Hf2TiGa2 (P4/mbm), (100) surface, 6.9 Å film
functional: r²SCAN
surface energy γ: 2.27 J/m^2

Au2RbAsS4(001) surface (I222, No. 23), 8.6 Å slab
functional: GGA-PBEsol
surface energy γ: 0.12 J/m^2

In2Mg6N(111) surface (Fm-3m, No. 225), 10.2 Å slab
functional: HSE
remark: doubtful: it includes the strain energy of another functional's geometry
surface energy γ: 0.59 J/m^2

SrB2C2(100) surface (P4/mbm, No. 127), 10.8 Å slab
functional: r²SCAN
surface energy γ: 1.88 J/m^2

Pd3AuIn (Cmcm), (100) surface, 4.6 Å film
functional: GGA-PBEsol
surface energy γ: 1.38 J/m^2

SnCuBa(110) surface (C2/m, No. 12), 8.3 Å slab
functional: r²SCAN
surface energy γ: 0.85 J/m^2

Ru2MoTi3(101) surface (P4/mmm, No. 123), 11.6 Å slab
functional: PET-OMat-S (machine-learned potential)
surface energy γ: 2.61 J/m^2

Cu5AgNi2(110) surface (Pmm2, No. 25), 6.2 Å slab
functional: r²SCAN
surface energy γ: 1.54 J/m^2

Fe7Co2 (P-3m1), (0001) surface, 14.6 Å film
functional: vdW-DF2
remark: doubtful: it includes the strain energy of another functional's geometry
surface energy γ: 2.59 J/m^2

InAg2Au3(100) surface (Pmmn, No. 59), 7.2 Å slab
functional: WC
remark: doubtful: it includes the strain energy of another functional's geometry
surface energy γ: 1.08 J/m^2

ZnRhHfSc(110) surface (P4mm, No. 99), 6.9 Å slab
functional: r²SCAN+SOC
surface energy γ: 1.60 J/m^2

AlIrTcTa(110) surface (F-43m, No. 216), 8.7 Å slab
functional: PET-OMat-S (machine-learned potential)
surface energy γ: 2.56 J/m^2

Heusler AlPd2Sc(110) surface, 11.1 Å slab
functional: GGA-PBEsol
surface energy γ: 1.44 J/m^2

AuScBaS3(110) surface (Cmcm, No. 63), 7.6 Å slab
functional: HSE
remark: doubtful: it includes the strain energy of another functional's geometry
surface energy γ: 0.37 J/m^2

ZnAuNi2(100) surface (I-4m2, No. 119), 3.7 Å slab
functional: BLYP
remark: doubtful: it includes the strain energy of another functional's geometry
surface energy γ: 1.04 J/m^2

Pt3Zn2 (P4/mmm), (110) surface, 7.9 Å film
functional: r²SCAN
surface energy γ: 1.83 J/m^2

CuAg5(110) surface (P4/mmm, No. 123), 8.1 Å slab
functional: r²SCAN
surface energy γ: 1.08 J/m^2

Ga2CuBa8(001) surface (C2/m, No. 12), 15.0 Å slab
functional: vdW-DF3-opt2
remark: doubtful: it includes the strain energy of another functional's geometry
surface energy γ: 0.53 J/m^2

La3Si2C2(100) surface (I4/mmm, No. 139), 3.8 Å slab
functional: HSE
remark: doubtful: it includes the strain energy of another functional's geometry
surface energy γ: 1.01 J/m^2

CuFeSb (P4/nmm), (100) surface, 7.7 Å film
functional: r²SCAN
surface energy γ: 1.15 J/m^2

Al2Ge2O7(010) surface (P21/c, No. 14), 4.8 Å slab
functional: GGA-PBEsol
surface energy γ: 0.71 J/m^2

NbNi4 (Imma), (001) surface, 18.3 Å film
functional: GGA-PBEsol
surface energy γ: 2.56 J/m^2

Ag3Au2Y3(10-10) surface (P-62m, No. 189), 6.4 Å slab
functional: PET-OMat-S (machine-learned potential)
surface energy γ: 1.18 J/m^2

SnZnRh(110) surface (F-43m, No. 216), 4.3 Å slab
functional: GGA-PBEsol
surface energy γ: 1.13 J/m^2